First-principles data

Crystal	Space group	System	Method	Remark	Result
Hf4SSeTe6	Pm	indium at the hafnium position (site 2 of 4), 25% In doping	rVV10	-	DOS within ~0.4 eV of E$_{F}$ 0.315 states/eV per atom
Ag$_{7}$Ni	Fm-3m	-	r2SCAN meta-GGA	doubtful	DOS within ~0.4 eV of E$_{F}$ 0.342 states/eV per atom
Fe$_{5}$Ti$_{4}$Zr	P4/mmm	neutral Ti$_{Zr}$ center, 40 atoms per supercell	r2SCAN+rVV10	doubtful	DOS within ~0.4 eV of E$_{F}$ 0.358 states/eV per atom
ZrTiV2N4	R-3m	-	DFT (PBEsol)	-	DOS within ~0.4 eV of E$_{F}$ 0.622 states/eV per atom; shear modulus (VRH average) 168.5 GPa; aggregate Young's modulus Y (VRH) 426.9 GPa; C11 510.2 GPa; C12 181.4 GPa; C13 217.6 GPa
Al$_{4}$Co$_{2}$TaTi	P4mm	Zr$_{Ta}$ center, substitution level 1/4	DFT (PBEsol)	-	DOS within ~0.4 eV of E$_{F}$ 0.723 states/eV per atom
CaGe$_{2}$	P-3m1	neutral v$_{Ge}$ center (site 3 of 4), 36 atoms per supercell	DFT (PBEsol)	-	DOS within ~0.4 eV of E$_{F}$ 0.237 states/eV per atom
Mo$_{6}$NbTaTi	P312	-	DFT-LDA	-	DOS within ~0.4 eV of E$_{F}$ 0.721 states/eV per atom
ZnLa$_{4}$Mg	P4/mmm	neutral Mg$_{Zn}$ center, 24 atoms per supercell	DFT (PBEsol)	-	DOS within ~0.4 eV of E$_{F}$ 1.183 states/eV per atom
AuAg4In7	Amm2	neutral B interstitial, 24-atom cell	r2SCAN meta-GGA	-	DOS within ~0.4 eV of E$_{F}$ 0.331 states/eV per atom
C15 Co$_{2}$Ti	Fd-3m	Zn$_{Ti}$ center, substitution level 1/8	MS1	-	DOS within ~0.4 eV of E$_{F}$ 1.286 states/eV per atom
AgPt$_{6}$Zr	P4/mmm	Zn$_{Pt}$ center (next to 4 Ag and 8 Pt), 16.7% Zn doping	r2SCAN meta-GGA	-	DOS within ~0.4 eV of E$_{F}$ 0.378 states/eV per atom
Cu$_{2}$PtMn	I4/mmm	-	HSE06 hybrid DFT	-	DOS within ~0.4 eV of E$_{F}$ 0.265 states/eV per atom; electron spin polarization in an energy window around E$_{F}$ -22.73 %; largest single-site spin moment (m$_{max}$) 4.370 Bohr magnetons
Al$_{2}$Zn$_{2}$La	I4/mmm	-	AM05	-	DOS within ~0.4 eV of E$_{F}$ 0.320 states/eV per atom
Mo$_{4}$NbTa$_{3}$	P4/mmm	-	r2SCAN meta-GGA	-	DOS within ~0.4 eV of E$_{F}$ 0.707 states/eV per atom
GaRu$_{3}$Ti$_{2}$	P-3m1	In$_{Ga}$ center, substitution level 1/6	HSE06 hybrid DFT	-	DOS within ~0.4 eV of E$_{F}$ 0.400 states/eV per atom
La$_{8}$Ge$_{5}$Sb	I-4	neutral v$_{La}$ center (3-fold site), 28 atoms per supercell	HISS+SOC	doubtful	DOS within ~0.4 eV of E$_{F}$ 0.317 states/eV per atom
Y$_{5}$Ge$_{3}$	P6$_{3}$/mcm	-	HSE06 hybrid DFT	-	DOS within ~0.4 eV of E$_{F}$ 0.419 states/eV per atom
Pb$_{3}$Zr$_{5}$Te	P6$_{3}$/mcm	Hf$_{Zr}$ center (8-fold site), substitution level 1/20	HSE06 hybrid DFT	-	DOS within ~0.4 eV of E$_{F}$ 0.358 states/eV per atom
cubic Ti$_{2}$C	-	As$_{Ti}$ center, substitution level 1/32	HSE06 hybrid DFT	-	DOS within ~0.4 eV of E$_{F}$ 0.351 states/eV per atom
MgCaSr$_{14}$	P4/mmm	neutral H$_{i}$ center, 32 atoms per supercell	HSE06 hybrid DFT	-	DOS within ~0.4 eV of E$_{F}$ 0.987 states/eV per atom
CrCo2Ga	Fm-3m	Zn substituting for Ga, 1 in 8	r2SCAN meta-GGA	doubtful: the average over energy may be far from the value at the Fermi level itself, and can even change the other way	DOS within ~0.4 eV of E$_{F}$ 0.893 states/eV per atom
Zn$_{2}$Ir$_{4}$TiHf	P4/mmm	neutral Ti$_{Ir}$ center, 32 atoms per supercell	DFT (PBEsol)	-	DOS within ~0.4 eV of E$_{F}$ 0.361 states/eV per atom
Cu$_{4}$PtMg	F-43m	neutral v$_{Pt}$ center, 24 atoms per supercell	DFT-LDA	-	DOS within ~0.4 eV of E$_{F}$ 0.353 states/eV per atom
Ba2UCoO6	Fm-3m	-	HSE06 hybrid DFT	doubtful	DOS within ~0.4 eV of E$_{F}$ 0.367 states/eV per atom; electron spin polarization in an energy window around E$_{F}$ -100 %
BiYLaTe	R3m	P$_{Te}$ center, substitution level 1/7	DFT (PBEsol)	-	DOS within ~0.4 eV of E$_{F}$ 0.422 states/eV per atom
GeRh2SiSr	#107	V(Rh)^{0}, 25-atom supercell	HSE06 hybrid DFT	-	DOS within ~0.4 eV of E$_{F}$ 0.254 states/eV per atom
PdCu$_{2}$GeSe$_{4}$	I-42m	Sb$_{Se}$ center, substitution level 1/16	DFT-LDA	-	DOS within ~0.4 eV of E$_{F}$ 0.516 states/eV per atom
Rh$_{2}$SrAs$_{2}$	P2$_{1}$/c	-	HSE06 hybrid DFT	-	DOS within ~0.4 eV of E$_{F}$ 0.275 states/eV per atom
AuAg2Sn	I-4m2	Cd substituting for Au, 1 in 8	r2SCAN+SOC	-	DOS within ~0.4 eV of E$_{F}$ 0.286 states/eV per atom
Ga$_{4}$NiSc	P2$_{1}$/m	Pb$_{Ga}$ center (2-fold site), substitution level 1/16	r2SCAN+rVV10+SOC	-	DOS within ~0.4 eV of E$_{F}$ 0.290 states/eV per atom
Al$_{9}$Fe$_{2}$Ba	P6/mmm	-	DFT (PBEsol)	-	DOS within ~0.4 eV of E$_{F}$ 0.588 states/eV per atom
Ti6TaIn5	Cmmm	-	DFT (PBEsol)	-	DOS within ~0.4 eV of E$_{F}$ 0.911 states/eV per atom; shear modulus (VRH average) 39.02 GPa; aggregate Young's modulus Y (VRH) 105.1 GPa; VRH Poisson's ratio 0.347